Task: estimate the r2SCAN+D3(BJ) result for monoclinic Au₄H₄SeS₃ in No. 8 (-1.6% equibiaxial strain in (100)).
Answer: lowest ω_opt(Γ) (< 0 if imaginary) 34.54 cm⁻¹

Task: estimate the PET-OMat-S (machine-learned potential) result for tetragonal SnSi₅C₆ in No. 115.
Answer: lowest ω_opt(Γ) (< 0 if imaginary) 125.2 cm⁻¹, mean phonon thermal conductivity κ_ph at a temperature of 300 K 133.0 W/m-K, κ_lat ⊥ c at 300 K 170.0 W/m-K, lattice thermal conductivity parallel to c (300 K) 59.08 W/m-K and lattice thermal conductivity (κ_xx + κ_yy + κ_zz)/3 at 300 K with one isotope per element 165.0 W/m-K

Task: estimate the DFT (r2SCAN) result for triclinic Zn₃CdSSe₂Te in No. 1 (+1.6% strain along [001], no Poisson relaxation).
Answer: lowest ω_opt(Γ) (< 0 if imaginary) 60.54 cm⁻¹, relative permittivity ε_r (electronic contribution, averaged over directions) 6.637 and direction-averaged n(0) 2.576

Task: estimate the EAM (force field) result for L12 ZrAl3 in Pm-3m (at 6 GPa).
Answer: lowest ω_opt(Γ) (< 0 if imaginary) 129.4 cm⁻¹